Calculated properties

r2SCAN+rVV10 gives the band of the symmetric C-H stretch of CH2 bonded to C and Zn (one mode per cell) at the reacting site before the step ZnEt* → Zn* + Et* (earlier: ZnEt2 dissociates at its bond to Et) on clean Ru(0001) surface (1.0 nm² cell) (remark: not checked against measurements) an IR intensity per cell from the dynamic dipole normal to the surface of 8.3 km/mol.